DFT results

Within rev-vdW-DF2, a single antimony solute atom on a substitutional site 3.6 Å below the (100) surface of copper is found to have a Sb height above the topmost atoms of the clean surface of -3.47 Å, a shift of Sb from its lattice site of 0.08 Å, a r(Sb–nearest Cu) of 2.62 Å, a Bader charge on Sb of 0.16 e and a Δr_max (host atoms) of 0.21 Å.
Within rev-vdW-DF2, Sb in place of one Ti atom 1.3 Å below the Al-terminated γ-TiAl(110) surface (indices of the four-atom cell) is found to have a Sb height above the topmost atoms of the clean surface of -0.81 Å, a shift of Sb from its lattice site of 0.50 Å, a r(Sb–nearest Ti) of 2.77 Å, a r(Sb–nearest Al) of 2.84 Å, a Bader charge on Sb of -1.26 e and a Δr_max (host atoms) of 0.31 Å.
Sb occupying a single Si vacancy 1.4 Å below the MnP-type RhSi(011) surface with Si termination (axes b < a < c, Sb relaxes off the site) was studied in rev-vdW-DF2, where its Sb height above the topmost atoms of the clean surface equals 0.84 Å, its shift of Sb from its lattice site equals 2.22 Å, its r(Sb–nearest Rh) equals 2.64 Å, its r(Sb–nearest Si) equals 2.71 Å, its Bader charge on Sb equals 0.30 e and its Δr_max (host atoms) equals 0.98 Å.
Within rev-vdW-DF2, one antimony atom incorporated on the tantalum sublattice of TaSi2 at 4.2 Å below the silicon-terminated (10-12) face (remark: metastable, as a structure with a displaced host atom lies lower) is found to have a Sb height above the topmost atoms of the clean surface of -3.89 Å, a shift of Sb from its lattice site of 0.44 Å, a r(Sb–nearest Si) of 2.69 Å, a r(Sb–nearest Ta) of 2.90 Å, a Bader charge on Sb of 0.07 e and a Δr_max (host atoms) of 0.48 Å.
Within rev-vdW-DF2, Sb in place of one Ru atom 1.3 Å below the Al-terminated RuAl(100) surface (remark: metastable, as the impurity lies over 1 eV lower away from the site) is found to have a Sb height above the topmost atoms of the clean surface of -1.43 Å, a shift of Sb from its lattice site of 0.18 Å, a r(Sb–nearest Ru) of 2.73 Å, a r(Sb–nearest Al) of 2.75 Å, a Bader charge on Sb of -0.64 e and a Δr_max (host atoms) of 0.36 Å.
Within rev-vdW-DF2, Sb_Si in WSi2(112) (tetragonal phase, Si termination, depth 0.5 Å) is found to have a Sb height above the topmost atoms of the clean surface of -0.01 Å, a shift of Sb from its lattice site of 0.51 Å, a r(Sb–nearest Si) of 2.81 Å, a r(Sb–nearest W) of 2.85 Å, a Bader charge on Sb of -0.06 e and a Δr_max (host atoms) of 0.37 Å.
Sb-doped W(100) (one substitutional Sb in the topmost layer) was studied in rev-vdW-DF2, where its Sb height above the topmost atoms of the clean surface equals 0.46 Å, its shift of Sb from its lattice site equals 0.51 Å, its r(Sb–nearest W) equals 2.96 Å, its Bader charge on Sb equals -0.22 e and its Δr_max (host atoms) equals 0.28 Å.
Sb_Si in NiSi2(111) (Si termination, depth 4.6 Å) was studied in rev-vdW-DF2, where its Sb height above the topmost atoms of the clean surface equals -4.54 Å, its shift of Sb from its lattice site equals 0.07 Å, its r(Sb–nearest Ni) equals 2.48 Å, its r(Sb–nearest Si) equals 2.81 Å, its Bader charge on Sb equals 0.31 e and its Δr_max (host atoms) equals 0.20 Å.
Al-terminated Al3Ta(110) with one Al atom in the surface plane replaced by Sb was studied in rev-vdW-DF2, where its Sb height above the topmost atoms of the clean surface equals 0.48 Å, its shift of Sb from its lattice site equals 0.48 Å, its r(Sb–nearest Al) equals 2.83 Å, its r(Sb–nearest Ta) equals 3.10 Å, its Bader charge on Sb equals -0.89 e and its Δr_max (host atoms) equals 0.08 Å.
Sb in place of one Co atom 3.0 Å below the Co/Si-terminated CoSi(100) surface was studied in rev-vdW-DF2 (remark: run without spin, though it may be magnetic; metastable, as a structure with a displaced host atom lies over 1 eV lower), where its Sb height above the topmost atoms of the clean surface equals -2.72 Å, its shift of Sb from its lattice site equals 0.36 Å, its r(Sb–nearest Co) equals 2.49 Å, its r(Sb–nearest Si) equals 2.62 Å, its Bader charge on Sb equals 0.29 e and its Δr_max (host atoms) equals 0.73 Å.
Within rev-vdW-DF2, Sb_Si in IrSi(011) (Si termination, depth 4.5 Å) (axes b < a < c) (remark: a whole plane shifted sideways, so it may depend on the slab's size) is found to have a Sb height above the topmost atoms of the clean surface of -4.45 Å, a shift of Sb from its lattice site of 0.38 Å, a r(Sb–nearest Ir) of 2.56 Å, a r(Sb–nearest Si) of 2.91 Å, a Bader charge on Sb of 0.80 e and a Δr_max (host atoms) of 0.55 Å.
Within rev-vdW-DF2, Si-terminated PtSi(011) with one Si atom in the surface plane replaced by Sb (axes b < a < c) is found to have a Sb height above the topmost atoms of the clean surface of 0.46 Å, a shift of Sb from its lattice site of 0.46 Å, a r(Sb–nearest Pt) of 2.72 Å, a r(Sb–nearest Si) of 3.02 Å, a Bader charge on Sb of 0.53 e and a Δr_max (host atoms) of 0.06 Å.
Within rev-vdW-DF2, Sb substituting for one Ir atom 4.6 Å beneath the stepped Ir(211) surface is found to have a Sb height above the topmost atoms of the clean surface of -4.57 Å, a shift of Sb from its lattice site of 0.02 Å, a r(Sb–nearest Ir) of 2.76 Å, a Bader charge on Sb of 0.94 e and a Δr_max (host atoms) of 0.07 Å.
Si-terminated C54-TiSi2(111) with one Ti atom 1.8 Å below the surface replaced by Sb (axes a < b < c, Sb relaxes off the site) was studied in rev-vdW-DF2 (remark: the clean surface is partly reconstructed), where its Sb height above the topmost atoms of the clean surface equals 0.58 Å, its shift of Sb from its lattice site equals 2.34 Å, its r(Sb–nearest Si) equals 2.76 Å, its r(Sb–nearest Ti) equals 3.25 Å, its Bader charge on Sb equals 0.05 e and its Δr_max (host atoms) equals 0.46 Å.